Q: What does r²SCAN+rVV10 give for a (-201) slab in vacuum with 4 cation layers cleaved from bulk θ-Al2O3 (space group C2/m) (bare slab, Miller indices for a 11.8 × 2.9 × 5.6 Å cell) (remark: not checked against measurements)?
A: The energy of the crystal that it was cut from relative to the bulk α (corundum, R-3c) phase is 76.9 meV per cation.